Simulation summary

Task: estimate the r2SCAN+rVV10 result for atomic O adsorbed on bare cubic TaN(100), distorted (adsorbate density 0.65 nm^-2) (remark: a lower magnetic state wasn't used; distant slab atoms move, so it may depend on the cell's size; the thin slab distorts; the surface is metastable, as it has a lower form; a bond of the surface opens).
Answer: min. d(O–Ta), adsorbate O to surface Ta 1.94 Å